Calculated properties

RPBE on r²SCAN geometries gives the Si knock-on in Si (space group Fd3̄m) (bonded to 4 Si, 144-atom cell at 0 K, kicked along [0.72 1 0.27], 24° from pointing at a bonded neighbour, on a line that passes 1.0 Å from the Si atom 2.1 Å ahead, one trajectory after a recoil of 20.6 eV) (remark: not checked against measurements) a trajectory maximum of E_pot − E_pot(perfect crystal) of 15.92 eV.
r²SCAN molecular dynamics predicts that the N knock-on in AlN (space group P6₃mc) (wurtzite structure, bonded to 4 Al, 192-atom cell at 0 K, kicked about 3° off [0001], 69° from pointing at a bonded neighbour, on a line that passes 0.2 Å from the Al atom 3.1 Å ahead, one trajectory after a recoil of 74 eV) has a potential energy relative to the perfect crystal at 292.02 fs of 32.14 eV, a potential energy relative to the perfect crystal at 438.84 fs of 23.71 eV and a potential energy relative to the perfect crystal at 657.18 fs of 17.12 eV.
r²SCAN molecular dynamics gives the Si knock-on in SiGe (space group F4̄3m) (bonded to 4 Ge, 144-atom cell at 0 K, kicked along [0.27 -0.77 1], 48° from pointing at a bonded neighbour, on a line that passes 1.0 Å from the Si atom 3.8 Å ahead, one trajectory after a recoil of 11.9 eV) a potential energy relative to the perfect crystal at 37.53 fs of 7.00 eV, a potential energy relative to the perfect crystal at 55.14 fs of 8.70 eV, a potential energy relative to the perfect crystal at 83.97 fs of 9.35 eV, a potential energy relative to the perfect crystal at 123.71 fs of 9.97 eV, a potential energy relative to the perfect crystal at 188.3 fs of 9.36 eV and a potential energy relative to the perfect crystal at 277.73 fs of 8.94 eV.
r²SCAN molecular dynamics gives the N knock-on in Si₃N₄ (β-Si3N4 structure, on a threefold axis, bonded to 3 Si, 182-atom cell at 0 K, kicked along [-0.01 0.26 -0.26 -1], 64° from pointing at a bonded neighbour, on a line that passes 1.5 Å from the N atom 2.4 Å ahead, one trajectory after a recoil of 17.2 eV) a potential energy relative to the perfect crystal at 27.96 fs of 12.48 eV, a potential energy relative to the perfect crystal at 40.49 fs of 13.97 eV, a potential energy relative to the perfect crystal at 60.24 fs of 12.62 eV, a potential energy relative to the perfect crystal at 86.89 fs of 11.53 eV, a potential energy relative to the perfect crystal at 132.51 fs of 12.58 eV and a potential energy relative to the perfect crystal at 195.66 fs of 11.71 eV.
r²SCAN molecular dynamics gives the C knock-on in SiC (space group F4̄3m) (bonded to 4 Si, 184-atom cell at 0 K, kicked about 3° off [-1-1-1], 3° from pointing at a bonded neighbour, on a line that passes 0.1 Å from the Si atom 1.9 Å ahead, one trajectory after a recoil of 46.9 eV) a potential energy relative to the perfect crystal at 269.8 fs of 23.89 eV.